{"formula": "cobalt monoaluminide (CoAl)", "case": "(001)-oriented slab, slab thickness of about 12 Å, indexed in the ordered cell, Al atoms nearest the surface replaced with Ti", "xc": "DFT (r2SCAN)", "density of states within about 0.2 eV of the Fermi energy [states/eV per atom]": 0.850}